First-principles data

| Compound | System | experiment | Method | Surface energy [J/m2] |
|---|---|---|---|---|
| body-centered cubic Al(100) surface | top layer Al, then Al | Al (Fm-3m): mean surface energy 0.98 J/m² (solid-vapor surface) | r2SCAN | 1.13 |